DFT results

compound, symmetry, theory, remark, "E_rel (reference: C2 ordering, 62% unlike pairs) [meV per atom]"
Al3As7Ga4, #1, rev-vdW-DF2, doubtful: it includes the strain energy of another functional's geometry, -0.320